Computed values

compound	space group	theory	remark	magnetization M [μ_B/atom]
Ca2SnAsS6O24	R3	r²SCANh	-	0.00
KLi9Ba17Sc9Si18	Pmm2	r²SCAN+rVV10	-	0.00
Zn3MoS4	P-42m	HSE06	the magnetic order is undecided	0.00
Si7C7H	P-3m1	r²SCAN+rVV10	-	0.00
Zr4Ni3Ge	Pmm2	PBEsol	-	0.00
HgZn3	P63/mmc	r²SCAN+rVV10	-	0.00
TiNbMo	P3m1	r2SCAN	-	0.00
KZnRhSe3	R3m	HSE06	-	0.00
ZnSBr2	P2	r2SCAN	-	0.00
NaPt2Au3O6	C2/m	HSEsol	-	0.00
Zr4Tc7Ge6	Im-3m	r2SCAN	-	0.00
Co2HfSi	Pnma	r2SCAN	the magnetic order is undecided	0.00
CrSi2P4	R3m	r2SCAN	-	0.00
AlHf6Ge13O38(AsO4)	P1	r2SCAN	-	0.00
Fe2MnGa	P4/nmm	r2SCAN	-	2.17
VMnCo2	Fm-3m	r2SCAN	-	1.48
Mn4Co4Rh4SnSb3	P-43m	r2SCAN	-	1.44
Ca2SnTe3	Immm	r²SCAN+rVV10	-	0.00
Tl23Hg(P2O7)6	P3	r2SCAN	-	0.00
SrIr3O6	C2/m	HSE06	the magnetic order is undecided	0.10
2H-tungsten(IV) selenide	-	r²SCAN+rVV10	-	0.00
Cu3Au-type MgPt3	-	revTPSS	-	0.00
IrB (iridium monoboride)	P6_3/mmc	r2SCAN	-	0.00
Mg2NiCuZn2	C2/m	HSE06	-	0.00